DFT results

β-NaFeO2-type CdGeN2, (010) surface plane, d_slab = 10.3 Å; HSE; calculated energy gap: 2.15 eV
Ni4Pt3 (space group R-3m, no. 166), (11-20) surface plane, d_slab = 5.3 Å; GGA-PBEsol; density of electronic states g(E) within roughly 0.2 eV on either side of the Fermi level: 1.914 states/eV per atom; degree of spin polarisation around EF: -56.87 %; largest atomic spin magnetic moment: 0.839 μ_B
Cd6HgS4Se3 (space group R3m, no. 160), Hg_S^× center (site 1 of 4), 42-atom host supercell, chemical potentials taken from the elemental phases; GGA-PBEsol (remark: doubtful); energy of formation: 3.19 eV
Ir3RhRu2Zr2 (space group Fmmm, no. 69); MACE-MPA-0 (machine-learned potential); atomic volume: 15.8 Å^3/atom